Calculated properties

Crystal, Space group, System, Method, Remark, Result
amorphous ZrO2, -, "reaction Zr-O + H2S → Zr-SH + H-O of one molecule with one Zr-O bond, at one 2.23 Å bond picked for a low transition state, with the attacked Zr bonded to 6 O, and the leaving O to 4 Zr at angles of 96°, 100° and 121° to the bond", r²SCAN+rVV10, "barely checked against measurements; a learned potential made the glass; other bonds change too; probably about 0.2 eV too low, to judge by coupled cluster on molecules; the search is unsure in glasses with a metal; the attacked bond doesn't fully break", energy of the transition state with respect to the separated reactants (free molecule and glass) 1.00 eV
clean Al(111) surface, -, "band of the symmetric Al-Si stretch of Si bonded to three Al and two C (mixed with the motion of the slab's own bonds; one mode per cell) at the reacting site after the step SiMe3* → SiMe2* + Me* (earlier: SiMe3(NMe2) dissociates at its bond to NMe2), 1.1 nm² per periodic cell", GGA-PBEsol, such values missed their lab check in r2SCAN+rVV10; the product may have lower forms, harm. freq. 291 1/cm
tetragonal Al3 Ru2, I4/mmm, "Si diffusion by exchange with a vacancy, Si substituting for Ru together with an Ru vacancy as the initial state, whose lowest-energy solute-vacancy complex places Si on an Al site", optB86b-vdW on r²SCAN geometries, the same calculation in r2SCAN missed its lab check; may not be converged with the cell's size; an upper bound, activation energy for diffusion with a frozen-in vacancy concentration 2.00 eV
Rh(cyclo[CH2CHCHCHCHCH])(EtC5H4) on Rh(100), -, -, optB88-vdW//rev-vdW-DF2, "the same calculation in rev-vdW-DF2 missed its lab check; an adsorbate's ring lies on the surface, and has nearly left its metal; some starts fell apart, so it may be short-lived", "formation energy (reference species: Rh(s), CH4(g), H2(g)) 9.05 eV"
a shorted capacitor of wurtzite Al0.67Sc0.33N (0001) between Ti-ended TiN(111) electrodes, -, "8 cation planes thick, ordered alloy with zigzag chains of the rarer cation, rock-salt TiN strained to fit the film, abrupt single-domain model, with Ta in place of the metal of the electrode's first plane at its top interface, polarized toward the top interface, planes counted from the interface that the polarization points away from", r²SCAN+rVV10, not checked against measurements; the electrode is strained by up to 5.6%, "layer-projected DOS at the Fermi energy, cation layer 1 0.090 per eV per cation; layer-projected DOS at the Fermi energy, cation layer 2 0.011 per eV per cation; layer-projected DOS at the Fermi energy, cation layer 3 0.0015 per eV per cation; layer-projected DOS at the Fermi energy, cation layer 4 0.00018 per eV per cation; layer-projected DOS at the Fermi energy, cation layer 5 0.00017 per eV per cation; layer-projected DOS at the Fermi energy, cation layer 6 0.00073 per eV per cation"
4H-SiC, P63mc, "Si_C-H_i associate, at the k site of the C sublattice, magnetization 1 μB (charge state 0) and 0 μB (charge state -1), metastable geometry in charge state 0", r²SCAN, one charge is never the lowest (negative U); such energies were too low in their lab check, "vertical emission energy for radiative electron capture at charge state 0 1.15 eV; optical ionization energy (vertical) for electron detrapping from charge -1 1.74 eV; vertical emission energy for radiative hole capture at charge state -1 0.86 eV; vertical valence-band-to-defect transition energy, initial charge 0 1.45 eV"
trigonal N1 Nb2, P-31m, "point defect C_i, minimum-energy position, for CH4 decomposing to dissolved C and free H2", r²SCAN+rVV10 on rescaled r²SCAN geometries, "not checked against measurements; the lowest interstitial has a host atom off its site, which may take a high barrier to reach; in the undisturbed crystal it would dissolve less, bind to vacancies more strongly and perhaps move faster", solution energy without ZPE correction 0.61 eV; solution energy E_sol with r²SCAN ZPE 0.06 eV
"aqueous conversion of [WO3(C6H5O)(OH)]²⁻ (distorted trigonal bipyramidal, singlet, ligand bound by 1 phenolic O) to [WO2(C6H5O)(OH)3]²⁻ (octahedral, singlet, ligand bound by 1 phenolic O)", -, "balanced by liquid water; ligand, in any protonation state: phenolate", ωB97M-V/SMD//B3LYP-D4 with no outer waters, not checked against measurements, "standard Gibbs energy change (ΔG°, 25 °C) 15.7 kJ mol⁻¹"
"the aqueous conversion of [HgBr(H2O)4]⁺ (distorted square pyramidal, singlet) to [HgBr(H2O)2]⁺ (T-shaped, singlet)", -, balanced by liquid water, r²SCAN-D4/SMD//B3LYP-D4 with no outer waters, not checked against measurements, "standard Gibbs energy change (ΔG°, 25 °C) 9.6 kJ mol⁻¹"
transition state of the gas-phase oxidative addition Ir(acac)(cod) + CH4 → IrH(acac)(CH3)(cod), -, "singlet path; acac: acetylacetonate, cod: 1,5-cyclooctadiene", ωB97X-D3(BJ), -, length of the breaking C–H bond 1.50 Å; MBO(C–H) for the breaking bond 0.41; forming Ir–C bond length 2.21 Å; forming-bond Ir-C Mayer BO 0.65; forming Ir–H bond length 1.61 Å; forming-bond Ir-H Mayer BO 0.58
fifth transition state in the aqueous cleavage of the Si-N bond of Si(NH2)F2-NHSiH3 (a cluster model of silicon nitride) by HF2⁻ with NH4⁺, -, "3 further explicit waters, etchant at 1 mol/L, its parts already together, associative path; at this point: Si-N breaks", ωB97M-V/SMD//B3LYP-D4, -, Wiberg index of the scissile Si–N bond to the leaving group 0.04; IAO net charge q(Si) of the central atom 2.00 e; IAO charge q(N) of the leaving atom -1.03 e
O-vacancy defect close to the Al2O3 (amorphous)/ZnO(11-20) heterointerface, -, "depth 4.2 Å in a-Al2O3 from interface 2, 3-fold Al-coordinated site, EF = EV(ZnO), O2 molecule as reference", HSE, one site in one model; not checked against measurements, defect formation energy in charge state +1 4.04 eV; defect formation energy in charge state 0 6.65 eV
amorphous In-Ga-Zn oxide (In:Ga:Zn = 1:4:1), -, "O atom (neighbours Ga at 1.87 Å (which has 4 O), Ga at 1.92 Å (5 O), Ga at 1.94 Å (4 O), In at 2.62 Å (6 O)), defect-free, quenched sample 2, 1 eV broadening, energy scale calibrated to ZnO's measured peak", r²SCAN with a full core hole, not checked against measurements; a learned potential made the glass, O K-edge absorption cross section at the 1st of 2 peaks 1.36 Mb; oxygen K-edge photoabsorption cross section at peak 2 of 2 1.16 Mb
"amorphous InGaZnO4 with 2 F substituted for each O at 0.9 per nm², from the bare surface", -, "recoil ejection of F from the surface, kick along the outward normal to the F atom, which has 1 F-In and 1 F-Ga bonds to the surface and is outermost, 1.16 nm² cell at 0 K, one trajectory after a recoil of 6.613 eV", r²SCAN molecular dynamics, a learned potential made the glass, outward normal displacement of F at t = 6.74 fs 0.54 Å; outward normal displacement of F at t = 14.35 fs 1.07 Å; outward normal displacement of F at t = 21.78 fs 1.51 Å; outward normal displacement of F at t = 32.32 fs 2.04 Å; outward normal displacement of F at t = 44.68 fs 2.56 Å; outward normal displacement of F at t = 58.57 fs 3.07 Å
Si–Si bond cleavage in the silicon cluster model SiH3-SiH3 by HF in water, -, "6 additional explicit water molecules, 1 M etchant, associative mechanism", r²SCAN-D4/SMD//B3LYP-D4, this method missed its lab check, "effective activation Gibbs energy at 25 °C (maximum rise above the lowest preceding minimum, reactants included) 96.3 kJ mol⁻¹; log₁₀(k_TST/s⁻¹) per bond (25 °C, [etchant] = 1 M) -4.1"
amorphous In-Ga-Zn oxide (In:Ga:Zn = 2:3:1), -, "O atom (bonded to 1 In and 2 Ga; 3.82 Å from the defect) at an O vacancy (charge +2; the missing O was bonded to 2 In, 1 Ga and 1 Zn; nearest metals In at 2.0 Å, Zn at 2.0 Å, In at 2.4 Å, Ga at 2.6 Å and Ga at 3.6 Å)", r²SCAN, "not checked against measurements; a learned potential made the glass; without the cell's charged background, about 0.2 eV higher per unit of positive charge; with the core hole its sign may differ", initial-state O 1s core-level shift (CLS) from the mean O binding energy in the defect-free film 0.16 eV; change in the atom's initial-state O 1s binding energy on introducing the defect 0.07 eV
m-HfO2, -, "La_Hf-W_Hf associate, charge -2, spin 3/2, about C1 symmetry, nucleus: Hf with 7 O at 2.03 to 2.27 Å, 3.35 Å from the atom with the most spin", HSE, hardly checked against measurements for such a metal; the isotropic part lacks core polarization, ¹⁷⁷Hf HFC principal value Aii (lowest in magnitude) 5.31 MHz; ¹⁷⁷Hf principal hyperfine coupling constant (middle by magnitude) 5.87 MHz; ¹⁷⁷Hf A-tensor eigenvalue of largest magnitude 6.07 MHz
Si0.5Ge0.5(100)(2×1) with two H per dimer (one on each atom), -, "etch step H2O2(g) → H2O (near the surface, with no covalent bond to it) + O (on a further Ge and its neighbour Ge), with the surface's Ge-Ge and Ge-Ge parted (the first reaction of H2O2 near the Ge-Ge back bond of (*Ge)(*Si)(*SiH)GeH), near the site: one Ge that starts bonded to Si at 2.38, Ge at 2.44, Ge at 2.44 and Ge at 2.46 Å, 1.22 nm² cell", RPBE//r²SCAN+rVV10, not checked against measurements; one random arrangement of the alloy, adsorption energy ΔE_ads of the unreacted species (more negative = more strongly bound) 0.13 eV; reaction energy ΔEr (product relative to isolated reactants) -1.25 eV
β-Si3N4, P63/m, "C on Si's site next to Ge on Si's site, net spin 1 μB at charge +1 and 0 μB at charge 0, in a metastable form at charge 0", HISS, one vibration describes it poorly; such values missed their lab check, "effective phonon energy at charge +1, +1/0 configuration coordinate 44 meV; Huang–Rhys factor S for relaxation in charge state 0 from the geometry of charge state +1 21; effective phonon energy at charge 0, +1/0 configuration coordinate 74 meV; full width at half maximum of the emission band at 0 K for electron capture at charge +1 0.43 eV"
one Al adatom on strained W(110) (εxx = εyy = +3%), -, -, GGA-PBEsol, the same calculation in r2SCAN+rVV10 missed its lab check on metal adatoms, adatom binding energy relative to the free atom (negative = bound) -4.457 eV
α-cristobalite SiO2(101) with 4.9 single silanols per nm², -, "band of the symmetric Si-C stretch of CH3 bonded to Si (mixed with the symmetric Si-O stretch of O bonded to two Si; one mode per cell) at the reacting site before the step O-SiMe3* + ZnEt2 → O-ZnEt* + SiMe3Et (earlier: SiMe3(NMe2) binds at O-H and loses NMe2 as HNMe2), 1.6 nm² cell", r²SCAN+rVV10, "not checked against measurements; less sure, as it couples to atoms that were held", IR intensity per cell with the field normal to the surface 5.9 km/mol
"rearranged form of fluorinated α-Al2O3(1-102), with terminal F and bridging F, after adsorbing 1.6 HF per nm²", -, "reaction HF(g) → HF(surface, split or whole), 1.22 nm² slab cell", RPBE//r²SCAN+rVV10, "not checked against measurements; a rebuilt layer, which a real surface needn't reach", average reaction energy from zero to this coverage -0.84 eV; ΔEr averaged over the coverage interval starting at 0.8 nm⁻² and ending at this coverage -2.30 eV
OH on Se's site in free-standing monolayer SnSe (puckered), -, -, r²SCAN+rVV10, such values missed their lab check, E(+1/-1) - E_VBM 0.87 eV; E_CBM - E(+1/-1) 0.52 eV; ε(+1/-1) − E_vac -3.78 eV
aqueous-phase scission of the molybdenum–oxygen bond in MoO2(OH)-OMoO2OH (a molecular model for MoO3) by HBr, -, "via initial addition of the incoming ligand to the metal, 1 M etchant as a preformed complex, 3 added explicit waters", B3LYP-D4/C-PCM, "this method missed its lab check; the vibrations don't confirm a saddle; the metal has fewer neighbors than in many solids, so may react far more easily than its film; the metal may hold too few waters; ωB97M-V's barriers on metals are below measured ones; forms with a further bridge, which can be much lower, were left out", free energy difference at 25 °C between the two points that fix the ωB97M-V barrier (upper minus lower) 57.1 kJ mol⁻¹